According to HSE, a neutral V vacancy in V4PS8 (space group F-43m) (26-atom cell) (remark: doubtful) has a cell spin magnetic moment of 4.076 Bohr magnetons and a highest spin magnetic moment among all atomic sites of 1.722 Bohr magnetons.

At the BEEF-vdW level, a neutral aluminum monovacancy (site 1 of 3) in Al5 Fe1 Mn4 (space group P4/mmm) (40-atom supercell) (remark: doubtful) shows a cell spin magnetic moment of 39.67 Bohr magnetons.

According to r²SCAN+rVV10, an iridium substitutional on copper in spinel GeCu₂O₄ (space group I4₁/amd) (1 in every 8 substituted) has a cell spin magnetic moment of 0.000 Bohr magnetons and a highest spin magnetic moment among all atomic sites of 0.686 Bohr magnetons.

According to GGA-PBEsol, a neutral Cr vacancy (site 3 of 3) in KCr5Se8 (space group C2/m) (28-atom cell) (remark: doubtful: it relaxed to a cell whose proportions differ from the given one's by over 8%) has a cell spin magnetic moment of 24 Bohr magnetons and a highest spin magnetic moment among all atomic sites of 2.824 Bohr magnetons.

At the GGA-PBEsol level, a zirconium substitutional on indium in Ni3Sn-type Ni₃In (1 in every 6 substituted) (remark: doubtful) shows a cell spin magnetic moment of 1.344 Bohr magnetons.

At the GGA-PBEsol level, a gold substitutional on silicon in orthorhombic zinc silicon nitride (1 in every 8 substituted) shows a cell spin magnetic moment of 3 Bohr magnetons and a highest spin magnetic moment among all atomic sites of 0.647 Bohr magnetons.

At the BEEF-vdW level, a titanium substitutional on calcium in K2NiF4-type dicalcium silicate (1 in every 10 substituted) shows a cell spin magnetic moment of 2 Bohr magnetons and a highest spin magnetic moment among all atomic sites of 1.610 Bohr magnetons.

At the GGA-PBEsol level, an arsenic substitutional on oxygen in anatase titanium dioxide (1 in every 20 substituted) shows a cell spin magnetic moment of 1 Bohr magnetons and a highest spin magnetic moment among all atomic sites of 0.341 Bohr magnetons.

At the GGA-PBEsol level, a lead substitutional on aluminum in rhombohedral lanthanum aluminate (space group R3̄c) (25% Pb doping) (remark: doubtful: the moment doesn't fit the electron count, so bands are partly filled on this k-mesh) shows a cell spin magnetic moment of 0.757 Bohr magnetons and a highest spin magnetic moment among all atomic sites of 0.154 Bohr magnetons.

At the HSE12 level, a zinc substitutional on iron in Fe1 Zr3 (space group P4/mmm) (1 in every 8 substituted) (remark: doubtful) shows a cell spin magnetic moment of 4.865 Bohr magnetons.

At the GGA-PBEsol level, a nitrogen substitutional on carbon in C1 Mn2 Zn1 (space group R3̄m) (1 in every 7 substituted) (remark: doubtful) shows a cell spin magnetic moment of 26.78 Bohr magnetons.

At the DFT-LDA level, a neutral Hg-on-S antisite (site 1 of 4) in Cd6HgS4Se3 (space group R3m) (42-atom cell) (remark: doubtful) shows a cell spin magnetic moment of 0.000 Bohr magnetons.

According to GGA-PBEsol, an indium substitutional on palladium (site 1 of 5) in Ag1 Cr1 Pd14 (space group P4/mmm) (1 in every 28 substituted) (remark: doubtful) has a cell spin magnetic moment of 4.675 Bohr magnetons.

According to GGA-PBEsol, a tantalum substitutional on hafnium in F6 Hf1 Mn1 (space group R3̄) (1 in every 4 substituted) (remark: doubtful: the cells may be in different spin or electronic states, so their differences needn't come from the stated change) has a cell spin magnetic moment of 19 Bohr magnetons.

According to PBEsol+U, a palladium substitutional on calcium in brownmillerite dicalcium aluminate (1 in every 8 substituted) has a cell spin magnetic moment of 2 Bohr magnetons and a highest spin magnetic moment among all atomic sites of 1.218 Bohr magnetons.

According to DFT-LDA, a neutral manganese-on-silver antisite (4-fold site) in Ag2 Cl5 Mn1 (space group P1) (32-atom supercell) has a cell spin magnetic moment of 22 Bohr magnetons and a highest spin magnetic moment among all atomic sites of 4.720 Bohr magnetons.